HfRh2Al5 [I4/mmm], neutral V_{Rh} center, supercell size: 40 atoms, reference: pure elements | r²SCAN | defect formation enthalpy ΔHf 2.16 eV
PtPd2Ge4 [R-3m], Au_{Pt} center, on 1 of 4 sublattice sites | GGA-PBEsol | mean density of states in a window of roughly ±0.4 eV centred on EF 0.346 states/eV per atom
YZrZn2 [P4/mmm], (110) surface, 7.2 Å film | r²SCAN | surface formation energy 1.36 J m⁻²
Au2Cu4Sn5Bi [P3m1], neutral Au vacancy (site 1 of 2), 36-atom cell, from the pure elements | rVV10 (remark: doubtful: it includes the strain energy of another functional's geometry) | defect formation enthalpy ΔHf 0.50 eV
IrIn2 [I4/mcm], (101) surface, 8.5 Å film | r2SCAN+rVV10 | electron work function 4.58 eV
Sc2Y2As2BiSb [Pm] | GGA-PBEsol | volume 24.4 A^3/atom
mullite-type Bi2Al4O9, As_{O} center (site 3 of 4), on 1 of 18 sublattice sites | HSE | calculated maximum gap around the Fermi energy 1.452 eV | calculated highest occupied to lowest unoccupied eigenvalue gap 1.452 eV | total magnetic moment per cell 1 μB | largest local spin magnetic moment μ_spin 0.428 μB
Sr4SnPbS6 [C2] | GGA-PBEsol | ΔHf -1.62 eV per atom
Pd3Au (100) [I4/mmm], t_film = 5.9 Å | r²SCAN | surface formation energy 1.64 J m⁻²
MgCd2Se2Te [P3m1] | WC (remark: doubtful: it includes the strain energy of another functional's geometry) | ΔHf -0.70 eV per atom
LaPd2GaGe (100) [P4/nmm], t_film = 8.6 Å | rev-vdW-DF2 | electron work function 3.95 eV
MgZr3Pt2PdAl2 [Amm2] | HSE (remark: doubtful: it includes the strain energy of another functional's geometry) | ΔHf -1.00 eV per atom
Cs2TaClBr5 [I4mm] | GGA-PBEsol | mean density of states in a window of roughly ±0.4 eV centred on EF 0.755 states/eV per atom
Au8CuSn2 [Immm], neutral V_{Au} center (10-fold site), periodic cell with 33 atoms | r²SCAN | mean density of states in a window of roughly ±0.4 eV centred on EF 0.311 states/eV per atom
PbC2N2S2 [C2/c], neutral N-on-C antisite, 28-atom cell, from the pure elements | LDA (remark: doubtful: it includes the strain energy of another functional's geometry) | defect formation enthalpy ΔHf 1.18 eV
Ag3Cu [P4/nmm], neutral V_{Ag} center (site 2 of 3), 32-atom supercell, Cu-rich conditions | PET-OMat-S (machine-learned potential) | defect formation enthalpy ΔHf 0.71 eV